Simulation summary

Within DFT (PBEsol), IrCuAl₂ (No. 123) is found to have an elastic constant C33 of 217.1 GPa, an elastic constant C44 of 118.2 GPa, a Drude plasma energy (mean over directions) of 5.620 eV, a Drude plasma energy (in the basal plane) of 5.086 eV, a Drude plasma energy (along c) of 6.559 eV and a resistivity times mean free path, ρλ (mean over directions) of 12.72 10⁻¹⁶ Ω m².